Computed values

Ca1 Cs1 P1 [P4/nmm], (001) biaxial strain, ε∥ = +1%, ε⊥ = 0; DFT-PBEsol; static relative permittivity: 13.5
Al2 In1 Y6 Zn3 [Immm]; PET-OMat-S (machine-learned potential); incompressibility: 60 GPa
Cl6 Cs1 In1 K1 Sc1 [R3]; DFT (LDA); ΔE_mix vs. R3̄ Cs₂ScInCl₆ and R3̄ K₂ScInCl₆: 4.303 meV/atom
Mg3 Pd1 Si2 Y3 [P6̄2m]; GAM; E_f: -0.43 eV/atom